DFT results

Ba4HfO6 in R-3c, No. 167 by hybrid DFT (HSE06) -> calculated bandgap energy 4.6 eV
Co3PdNi3 in R3 by DFT (PBE) -> calculated bandgap energy 0.0 eV
W2Mo2S3Se5 in Cm, +2% biaxial strain in the (100) plane by r2SCAN+rVV10 -> calculated bandgap energy 0.7 eV
Zr2Sn2S5Se3 in Pm by HSEsol -> calculated bandgap energy 0.4 eV